DFT results

According to r²SCAN, the (100) facet of Ca₂BN₂H (Pnma) (Ca-terminated, with H beneath) has an empty surface state depth below E_C of 1.35 eV and an azimuthally averaged tensile surface stress of -0.7 N/m.
According to r²SCAN, the (001) surface of Sr8PtSi2O14 (C2) (ending in SrO over O) has an empty surface state depth below E_C of 1.13 eV and an azimuthally averaged tensile surface stress of 0.1 N/m.
According to r2SCAN+U, the (001) surface of CuFeO(PO4) (Pnma) (ending in 2 O over Fe) has an empty surface state depth below E_C of 0.46 eV and an azimuthally averaged tensile surface stress of 2.5 N/m.
According to r2SCAN+rVV10, the (110) facet of Ca₄Sb₂S (I-42d) (terminated by Ca (out of CaSb), with Ca, Sb (out of CaSb) and S beneath) has an empty surface state depth below E_C of 0.74 eV and an azimuthally averaged tensile surface stress of 0.8 N/m.
At the r2SCAN+U level, the (10-14) facet of SrMn(SO₄)₂ (R-3) (O-terminated, with O and O beneath) shows an empty surface state depth below E_C of 0.19 eV and an azimuthally averaged tensile surface stress of 1.0 N/m.
At the r²SCAN level, the (010) facet of CuMg₄O₅ (C2/m) (CuMg₄O₅-terminated, with CuMg₄O₅ beneath) shows an empty surface state depth below E_C of 0.47 eV and an azimuthally averaged tensile surface stress of 4.6 N/m.
According to r²SCAN, the (001) surface of BeSiAsP (I212121) (ending in half a plane of As over BeSi) has an empty surface state depth below E_C of 0.46 eV and an azimuthally averaged tensile surface stress of 1.5 N/m.
According to r2SCAN+U, the (10-1) facet of double perovskite Ca₂FeOsO₆ (terminated by a half layer of O, with a half layer of O, O, Ca₂FeOs, O, 2 O, 2 O and O beneath) has an empty surface state depth below E_C of 0.44 eV and an azimuthally averaged tensile surface stress of 0.5 N/m.
According to r²SCAN, the (110) facet of Sr₂Fe₃O₃Se₂ (Pbam) (terminated by a half layer of Fe, with Se beneath) has an empty surface state depth below E_C of 0.12 eV and an azimuthally averaged tensile surface stress of 0.1 N/m.
According to r²SCAN, the (11-20) surface of BeS (P63mc) (ending in BeS over BeS) has an empty surface state depth below E_C of 0.34 eV and an azimuthally averaged tensile surface stress of 0.3 N/m.
According to r²SCAN, the (100) surface of Bi7O5F11 (C2) (ending in F over BiF) has an empty surface state depth below E_C of 0.13 eV and an azimuthally averaged tensile surface stress of 0.3 N/m.
At the r2SCAN+rVV10 level, the (011) surface of SbAsO4 (P21/m) (ending in Sb over O and 2 O) shows an empty surface state depth below E_C of 0.26 eV and an azimuthally averaged tensile surface stress of -0.3 N/m.
According to r²SCAN, the (101) surface of BeSiP2 (I-42d) (ending in half a plane of P over Be) has an empty surface state depth below E_C of 0.38 eV and an azimuthally averaged tensile surface stress of 3.3 N/m.
According to r²SCAN, the (010) facet of TiO(SO₄)·H₂O (P2₁2₁2₁) (O-terminated, with Ti, O, O, O, OSH₂, O, O, OSH₂, O, O, O, Ti, O, O, Ti, O, O, O and OSH₂ beneath) has an empty surface state depth below E_C of 0.16 eV and an azimuthally averaged tensile surface stress of 0.3 N/m.
According to r2SCAN+rVV10, the (001) facet of Al₂SbP (I-42d) (terminated by a half layer of Al, with SbP beneath) has an empty surface state depth below E_C of 0.30 eV and an azimuthally averaged tensile surface stress of 0.1 N/m.
At the r2SCAN+U level, the (10-1) facet of Ca₅VO₆ (C2/m) (Ca₅VO₆-terminated, with Ca₅VO₆ beneath) shows an empty surface state depth below E_C of 0.94 eV and an azimuthally averaged tensile surface stress of 2.1 N/m.
At the r²SCAN level, the (111) facet of double perovskite Ba₂ScNbO₆ (terminated by a half layer of Sc, with BaO₃ beneath) shows an empty surface state depth below E_C of 0.80 eV and an azimuthally averaged tensile surface stress of -1.0 N/m.
At the r²SCAN level, the (110) surface of α-P3N5 (C2/c) (ending in half a plane of P2N4 over P) shows an empty surface state depth below E_C of 1.57 eV and an azimuthally averaged tensile surface stress of 1.6 N/m.
At the r²SCAN level, the (010) surface of InAl3N4 (Cm) (ending in InAl3N4 over InAl3N4) shows an empty surface state depth below E_C of 0.54 eV and an azimuthally averaged tensile surface stress of -0.3 N/m.
According to r²SCAN, the (110) facet of Na₂LiGaAs₂ (Cmce) (Na-terminated, with As and Li beneath) has an empty surface state depth below E_C of 0.14 eV and an azimuthally averaged tensile surface stress of 0.1 N/m.
According to r²SCAN, the (100) facet of Li₃Ba₂NbN₄ (C2/c) (Li-terminated, with Ba beneath) has an empty surface state depth below E_C of 1.05 eV and an azimuthally averaged tensile surface stress of 0.4 N/m.
According to r2SCAN+U, the (001) surface of BiNiO(AsO4) (P-1) (ending in half a plane of BiO over half a plane of BiO and O) has an empty surface state depth below E_C of 0.38 eV and an azimuthally averaged tensile surface stress of 1.1 N/m.
According to r²SCAN, the (101) facet of Zr₂FePdBi₂ (I-42d) (terminated by a half layer of ZrBi, with Pd beneath) has an empty surface state depth below E_C of 0.49 eV and an azimuthally averaged tensile surface stress of 1.1 N/m.
At the r2SCAN+rVV10 level, the (100) surface of K3OCl (Pnma) (ending in 2 K over Cl) (remark: The ionisation energy lies outside the usual range, so it may be wrong) shows an empty surface state depth below E_C of 0.74 eV and an azimuthally averaged tensile surface stress of 0.3 N/m.